Calculated properties

With LDA, we obtain for a (110) slab of Sc3RhNi2 (No. 123) (4.4 Å slab) (remark: doubtful) a density of states within about 0.2 eV of the Fermi level of 0.675 states/eV per atom. Calculations on La2RhPdGe4 (No. 6) with PBEsol yield a density of states within about 0.4 eV of the Fermi level of 0.474 states/eV per atom. With PBEsol, we obtain for Co substituting for Ni in ZrNiCuZn (F-43m) (1 in 8) a substitution energy of 0.5 eV. Calculations on the (100) surface of Ni8SnAs2 (P-1) (8.2 Å film) with HSE06 yield a work function of 4.8 eV. With r2SCAN, we obtain for Na substituting for K in KBrF6 (R-3m) (1 in 8) a substitution energy of 0.9 eV. With LDA, we obtain for a (001) slab of Sc3SeS2 (No. 71) (16.7 Å slab) a theoretical band gap of 0.0 eV. With WC, we obtain for Bi substituting for W in WP2 (C2/m) (1 in 12) (remark: doubtful: it includes the strain energy of another functional's geometry) a substitution energy of 5.4 eV. With PBEsol, we obtain for the Ni_Co defect in ZrIrCo4 (No. 216) (substitution level 1/16) a substitution energy of -0.1 eV.